Crystal  Case  Theory  Remark  Bond length d(N-C) [Å]  Bond length d(N-Mo) [Å]  Perpendicular height above the outermost heavy atom of the adsorbate-free substrate [Å]
low-cristobalite SiO2 (101) facet terminated by single silanols at 4.9/nm²  N atom (in C12H31MoN4; bonded to C and Mo) of the adsorbed product of the step O-H* + Mo(NtBu)2(NMe2)2 → O-Mo(NtBu)(NHtBu)(NMe2)2*, θ = 0.61 nm⁻²  r2SCAN+rVV10  the product may have lower forms  1.44  1.75  3.9